First-principles data

compound, space group, method, result
BaSrGa4, P6/mmm, r2SCAN, absorption of a small sphere in water (400 to 700 nm) 15 μm²/μm³; absorption of a small sphere in water (700 to 1350 nm) 5.7 μm²/μm³
CsK2PbCl5, "Immm, No. 71", r2SCAN+rVV10, distance to the next valence band 1.25 eV
Ca4SbAs2, I-42d, r2SCAN+rVV10, mean Bader basin volume (Ca) 14.8 Å³; mean Bader basin volume (Sb) 46.3 Å³; mean Bader basin volume (As) 40.7 Å³
Zn2Si2As3P, "C2, No. 5", r2SCAN, r2SCAN gap without the coupling 1.43 eV